r2SCAN+rVV10 run on a free-standing (0001) film of 7 cation layers cut from wurtzite (P63mc) AlN, 2×2 cell, with 3 × (OH⁻ added on the positive face and H⁺ added on the negative face), doped with 1 Ga for Al per 33 Å² cell, dopants in the outermost cation layer at the polarization's negative face (remark: not checked against measurements) finished: solution energy (taking up wurtzite GaN and giving off wurtzite AlN) = -0.025 eV per Ga
HSE06 ΔSCF on r2SCAN+rVV10 geometries run on hydroxylated α-Al2O3(0001), with 5.1 terminal OH and 5.1 bridging OH per nm², O atom (bonded to H and C; accepting an H bond from O, donating an H bond to O) of intact adsorbed acetic acid, coverage 0.73 per nm² (remark: not checked against measurements; a bond of the surface opens) finished: O 1s binding energy shift relative to O bonded to H and C in gas-phase AcOH = -0.10 eV
HISS run on W on Si's site near the interface of pseudomorphic Si0.75Ge0.25 on Si(001), 2.1 Å deep in Si0.75Ge0.25, measured from interface 1, 4-fold coordinated by Si (remark: one site in one model; shallow levels aren't counted) finished: lowest-energy charge state with the Fermi level at the Si0.75Ge0.25 valence band edge = 0.00 e, q(EF = E_CBM), Si0.75Ge0.25 = -1 e
r2SCAN run on ZnTe [F-43m], interstitial O, in the lowest form on its migration path (remark: not checked against measurements) finished: lowest eigenvalue of the elastic dipole tensor in charge state 0 (positive for lattice expansion) = 2.0 eV, P2 (q = 0), elastic dipole tensor eigenvalue with P1 ≤ P2 ≤ P3 (positive for expansion) = 2.1 eV, largest principal value of the elastic dipole tensor in charge state 0 (positive for lattice expansion) = 8.4 eV
r2SCAN+rVV10 on rescaled r2SCAN geometries run on rhodium aluminide (RhAl) [Pm-3m], I_i, HI and H2 partial pressures of 1 bar each, compound formation neglected (remark: not checked against measurements; the small cell strains the interstitial, raising its energy) finished: common logarithm of the equilibrium I-to-host atom ratio in solid solution at 100 °C = -175.2, common logarithm of the equilibrium I-to-host atom ratio in solid solution at 400 °C = -99.4, common logarithm of the equilibrium I-to-host atom ratio in solid solution at 800 °C = -64.1
r2SCAN run on Ga2O3 in the amorphous phase, O atom (bonded to 3 Ga; 3.09 Å from the defect) at an O vacancy holding two H (charge 0; as two H on metals; the missing O was bonded to 3 Ga; nearest metals Ga at 1.7 Å, Ga at 2.1 Å, Ga at 2.9 Å, Ga at 3.2 Å and Ga at 3.5 Å) (remark: not checked against measurements; a learned potential made the glass; with the core hole its sign may differ) finished: initial-state O 1s binding energy relative to the average for oxygen in the defect-free film = -0.06 eV, initial-state O 1s core-level binding energy shift relative to the same atom in the defect-free structure = 0.05 eV
r2SCAN+rVV10//rev-vdW-DF2 run on AlH2(N(CH3)2) adsorbed on Al/Cu-terminated η2-CuAl(001) (axes b < c < a) (remark: the same calculation in rev-vdW-DF2 missed its lab check on binding energies) finished: ΔG_ads (harmonic approximation, 200 °C, 10 Pa) = -1.47 eV, ΔG_ads (harmonic approximation, 300 °C, 10 Pa) = -1.19 eV, ΔG_ads (harmonic approximation, 400 °C, 10 Pa) = -0.91 eV
ωB97X-D3(BJ) run on gaseous VCp(OH)⁺, triplet, cation of: (cyclopentadienyl)(hydroxo)vanadium finished: net atomic charge of vanadium in the Hirshfeld scheme = 0.67 e, Hirshfeld charge on the Cp ligand = 0.39 e, sum of Hirshfeld atomic charges over the OH ligand = -0.06 e, Hirshfeld spin population ρ_spin(V) = 1.99, Hirshfeld spin density on the cyclopentadienyl ligand = 0.04, Hirshfeld spin density on the hydroxide ligand = -0.03
DD-PBE0 on HSE06 geometries run on wurtzite ZnO [P63mc], Na on Zn's site next to S on O's site, charge 0, spin 1/2, about C3v symmetry, nucleus: Na with 4 O at 2.13 to 2.54 Å and 1 S at 2.60 Å, part of the defect, 2.6 Å from the atom with the most spin (remark: this charge is never the stable one) finished: CQ(²³Na) = 7.60 MHz, Voronoi spin population of the atom = 0.027 electrons
PBEsol on rescaled r2SCAN geometries run on excess sulfur atom in a-Ta2N, single cell, most stable site, Ta neighbors at 2.57, 2.57, 2.58, 2.62, 2.66, 2.66 Å, ZPE not included (remark: not checked against measurements; a most stable site has a host atom moved to another place, and a lower one may have been missed; a learned potential made the glass) finished: absorption energy per atom at the most stable site relative to triplet-state S2 gas = -2.94 eV
r2SCAN run on amorphous In-Ga-O with In:Ga = 1:5, O atom (bonded to 3 Ga; 2.57 Å from the defect) at an O vacancy holding one H (charge +1; as H on metal; the missing O was bonded to 3 Ga; nearest metals Ga at 1.8 Å, Ga at 2.0 Å, Ga at 2.1 Å, Ga at 3.1 Å and Ga at 3.6 Å) (remark: such values missed their lab check; a learned potential made the glass) finished: ¹⁷O NMR quadrupolar coupling parameter C_Q = 4.83 MHz, asymmetry parameter η of the electric field gradient tensor = 0.14
rev-vdW-DF2 run on the reaction Mo(CH2CHCHCH2)3* → Mo(CH2CHCHCH2)2(CH2CHCCH2)* + H* on Mo(110) precovered with 11.4 O per nm², 1.75 nm² cell (remark: the layer has a lower arrangement that the search missed; the barrier may be far too high, as the path may not begin at the reactant's lowest pose; the layer rearranges into a higher form than its reference, and a lower one may exist) finished: C-H bond length in the transition state (breaking bond) = 1.71 Å, modulus of the imaginary harmonic frequency of the transition structure on a rigid slab = 809 cm^-1, transition-state net Bader charge of the adsorbate = -0.41 e, ZPE correction to the forward barrier = -0.19 eV
r2SCAN-D4//ωB97X-D3(BJ) run on gas-phase reaction SiHClI2 + HI → SiHI3 + HCl (remark: the same calculation in ωB97M-V missed its lab check on activation energies) finished: 298 K activation enthalpy for the singlet channel measured from the separated-reactant asymptote = 149.4 kJ mol⁻¹
r2SCAN+rVV10 with HSE06 band edges run on rhombohedral bismuth triselenide, Pt_i (remark: a lower state may be missing; a further charge may be stable; a charge may not be stable; this method missed its lab check) finished: highest stable charge q = 4 e
r2SCAN+rVV10 run on alpha-cristobalite SiO2 (101) surface carrying 4.9 × 10¹⁴ single silanols/cm², band of the N-Si stretch of SiH bonded to two N and O (mixed with the symmetric N-C stretch of CH3 bonded to N; one mode per cell) at the reacting site after the step Hf-O-H* + SiH(NMe2)3 → Hf-O-SiH(NMe2)2* + HNMe2 (earlier: HfCl4 binds at O-H and loses Cl as HCl, then H2O replaces the grafted group's Cl with OH, releasing HCl (three times)), 1.6 nm² supercell (remark: not checked against measurements; the product may have lower forms) finished: absolute IR intensity A per cell (E-field perpendicular to the surface) = 2.7 km/mol
r2SCAN run on amorphous In-Zn-O with In:Zn = 2:1, Zn atom (neighbours O at 1.88, 1.91, 2.03 and 2.17 Å; nearest metal In at 3.05 Å; 3.6 Å from the defect) at an O vacancy (charge +2; the missing O was bonded to 3 In; nearest metals In at 2.1 Å, In at 2.5 Å, In at 2.8 Å, Zn at 3.0 Å and Zn at 3.3 Å) (remark: such values missed their lab check; a learned potential made the glass; includes a lasting rearrangement of the glass; the sign means little, as η is near 1) finished: QCC C_Q for Zn-67 = 27.0 MHz, asymmetry parameter η of the electric field gradient tensor = 0.91
r2SCAN+rVV10 run on Si46N32C26H28 model of a-SiCN:H at 21 at% H, reaction Si-N + H2 → Si-H + H-N of one molecule with one Si-N bond, at one 1.84 Å bond picked for a low product, with the attacked Si bonded to 1 N and 3 C, and the leaving N to 3 Si at angles of 84° and 132° to the bond (remark: the glass is a bond-switching model; this glass's gap and easiest reactions may be those of defects) finished: ΔE_ZPE (free gas + empty glass → pre-reactive complex) = 0.04 eV, ZPE of the transition state minus that of the free gas and the empty glass = 0.10 eV, zero-point vibrational energy correction to the reaction energy (isolated molecule and bare glass as reactants) = 0.28 eV
ωB97M-V/SMD//B3LYP-D4 run on Y-O bond-breaking step in wet etching of Y2O3 (modeled by the Y(OH)F(H2O)-OY(OH)2(H2O) cluster) by liquid water, hydrolysis pathway, in pure water, 3 extra water molecules treated explicitly (remark: this method missed its lab check; includes the metal's uptake of water; the metal may hold too few waters; forms with a further bridge, which can be much lower, were left out) finished: activation free energy ΔG‡ for breaking the Y-O bond at 25 °C (referenced to infinitely separated reactants) = -40.5 kJ mol⁻¹, free energy of the product complex with respect to the isolated reactants at 25 °C = -52.4 kJ mol⁻¹
r2SCAN run on diffusion of the interstitial N along the (112)[1-10] symmetric tilt grain boundary in C11b WSi2 (remark: not checked against measurements) finished: ΔEm ([1-10]) = 0.93 eV, ΔEm ([11-1]) = 1.16 eV, minimum migration barrier over directions, relative to the bulk value = 0.05 eV, migration barrier in the easiest direction minus the bulk's, plus the segregation energy = -1.43 eV
r2SCAN with HSE06 band edges run on Zn2SnO4 [P4122], Ru on Sn's site finished: ZPL position for hole capture by a center of charge 0 = 2.04 eV, relaxation energy for hole capture in charge state 0 = 0.65 eV, mean phonon energy Eph for capture of a hole by the 0 charge state = 66 meV, lower bound on the electron–phonon coupling strength (Huang–Rhys S) for hole capture at defect charge 0 = 9.8, classical hole capture barrier (q = 0) = 0.75 eV, spectral width of the emission at T = 300 K (h⁺ capture, initial q = 0) = 0.53 eV
PBEsol ΔSCF on r2SCAN+rVV10 geometries run on bare Ge(100) slab with p(2×2) dimer buckling, O atom (bonded to O, and to Ge of the surface; one of 2 alike) of intact adsorbed O3, surface coverage 0.78 nm⁻² (remark: not checked against measurements; at best metastable, as a reacted form is lower; less sure, as electrons probably drifted into a level that the hole pulls down) finished: O 1s binding energy shift relative to O bonded to O in gas-phase O3 = -5.65 eV
r2SCAN+rVV10 with PBEsol's Born charges and ε∞ run on rutile TiO2 with 1 Ti replaced by Dy and 1 by Ta in a supercell of 16 formula units, stress-free monoclinic cell (Cm), most stable ordering examined, axes of the rutile prototype with a ≤ b, constant-strain values for one domain at 0 K (remark: this method missed its lab check; the rutile cell can't hold a distortion that may lower it; a very soft mode makes the permittivity uncertain along one axis; functionals disagree on how polar it is; the cell is polar, so this may be a frozen ferroelectric's response; undoped rutile TiO2 comes out much too soft) finished: ⟨εs⟩ = 375, static dielectric constant ε0 in the a direction = 402, static relative permittivity along the b axis = 402, static relative permittivity along the c axis = 322
DD-PBE0 run on F on O's site in amorphous In-Ga-Zn oxide (In:Ga:Zn = 5:1:6), at an O site originally bonded to Zn at 2.02 Å, Zn at 2.03 Å, In at 2.17 Å, In at 2.19 Å (remark: a learned potential made the glass; not checked against measurements; one site in one model) finished: Fermi level, counted upwards from the conduction band minimum, at which the ion takes two electrons and parts into a neutral O vacancy and a distant ion (charge +1) = 0.63 eV
ωB97M-V/SMD//B3LYP-D4 run on the aqueous cleavage of the Si-C bond of Si(OH)3-CH2F (a cluster model of a low-k film, as made or after a plasma) by water, 3 further explicit waters, in pure water, an alternative to the lowest path found, associative path (remark: this method missed its lab check) finished: effective activation Gibbs energy at 25 °C (maximum rise above the lowest preceding minimum, reactants included) = 177.8 kJ mol⁻¹